Computed values

According to HSE06 ΔSCF on r2SCAN geometries, a Zn atom (with a share of the trapped electrons; neighbours O at 2.01, 2.02, 2.10 and 2.45 Å; nearest metal Zn at 2.61 Å; 1.61 Å from the defect) at an O vacancy (charge 0; the missing O was bonded to 4 Zn; nearest metals Zn at 1.5 Å, Zn at 1.6 Å, Zn at 1.9 Å, Zn at 2.2 Å and Zn at 3.1 Å) in amorphous Ga-Zn oxide (Ga:Zn = 1:2) (remark: not checked against measurements; a learned potential made the glass) has a core-electron binding energy shift ΔCEBE of Zn 2p from the Zn mean in the defect-free film of 0.25 eV. At the r²SCAN level, a Zn atom (bonded to 4 O; 3.15 Å from the defect) at interstitial H (charge -1; as H on metal; nearest metals Zn at 1.6 Å, Zn at 2.4 Å, Zn at 2.4 Å, Zn at 2.7 Å and Zn at 3.2 Å) in amorphous In-Zn oxide (In:Zn = 1:3) (remark: not checked against measurements; a learned potential made the glass; usually not the lowest form at this charge; includes a lasting rearrangement of the glass; without the cell's charged background, about 0.2 eV higher per unit of positive charge; with the core hole its sign may differ) shows an initial-state Zn 1s core-level shift (CLS) from the mean Zn binding energy in the defect-free film of -0.19 eV and an initial-state contribution to the Zn 1s binding energy shift, referenced to the same atom with no defect present of 0.11 eV. At the DLPNO-CCSD(T)/CBS//B3LYP-D4 plus ωB97M-V/SMD solvation with no outer waters level, the aqueous equilibrium [Ge(H2O)4]²⁺ + C2H4NO2⁻ ⇌ [Ge(C2H5NO2)(OH)(H2O)]⁺ + 2 H2O (ligand, in any protonation state: glycinate) (remark: the same calculation in ωB97M-V/SMD missed its lab check; the method's mean absolute error on like measurements is 9.5 log units) shows a common logarithm of the equilibrium binding constant at 25 °C of 28.3. According to r2SCAN+rVV10, the reaction Si-C + H2S → Si-SH + H-C of one molecule with one Si-C bond in hydrogenated amorphous silicon carbide (a-SiC:H, 42 at.% H, Si40C44H60 cell) (one scissile bond of 1.9 Å picked for a low-energy TS, attacked Si centre bearing 4 C, departing C bearing 4 Si at 86°, 121° and 122° to the scissile bond) (remark: this method missed its lab check on reaction energies; the glass is a bond-switching model) has an E(product) − E(empty glass) − E(free molecule) of 1.24 eV.